Formula	Case	Theory	Remark	Result
Rh self-diffusion along the coincidence interface of Rh(111) with Ti(0001)	16:13 coincidence cell, rotation angle 13.9°, Ti strained by 1.6% and 1.6%	RPBE	the same calculation in r2SCAN missed its lab check; an idealized interface; metastable, as the host can rebuild around the defect	V_Rh formation energy 1.30 eV
Cl on O's site in amorphous In-Ga-Zn oxide (In:Ga:Zn = 2:1:1)	charge +1, as a chloride ion, with Cl bonded to Zn at 2.29 Å, In at 2.40 Å, Zn at 2.49 Å	DFT-r2SCAN	a learned potential made the glass	highest harmonic vibrational frequency of the defect atoms (host fixed) 346 cm^-1; Bader charge q$_{Bader}$ of that Cl -0.64 e
wurtzite GaN with Mg on 12.5% of the cation sites and compensating vacancies on 4.17% of the N sites	0 GPa, Ga$_{42}$Mg$_{6}$N$_{46}$ quasirandom supercell, single configuration	r2SCAN+rVV10	-	mean net Bader charge of Ga 1.65 e; mean net Bader charge of Mg 1.66 e; mean net Bader charge of N -1.72 e
a-In-Ga-O (In:Ga = 3:1) containing an F_i defect	site of a twofold-coordinated fluoride anion at charge -1, F–In distances of 2.07 and 2.08 Å, Fermi energy at the conduction band edge, with respect to ½F$_{2}$	HSE06 (relaxed in HSE06)	a learned potential made the glass; not checked against measurements; one site in one model	formation energy in charge state -1 -2.76 eV